U2Ir3Zn(10-11) surface in P6_3/mmc
functional: r²SCAN
surface energy σ: 1.77 J/m2

BaMnCuAsTe(102) surface in P4/nmm
functional: r2SCAN+rVV10
surface energy σ: 0.69 J/m2

neodymium orthoferrite (NdFeO3), (100) facet
functional: r2SCAN+U
surface energy σ: 1.42 J/m2

Pd5Se(20-1) surface in C2/m
functional: r²SCAN
surface energy σ: 1.02 J/m2

Hf2B2Bi(0001) surface in P-6m2
functional: r²SCAN
surface energy σ: 0.29 J/m2

Nb2Mn3Al(11-22) surface in P6_3/mmc
functional: r²SCAN
surface energy σ: 2.27 J/m2

Sc2Ir5SnB2(311) surface in P4/mbm
functional: r²SCAN
surface energy σ: 1.93 J/m2

ThVO4(103) surface in I4_1/a
functional: r²SCAN
surface energy σ: 1.06 J/m2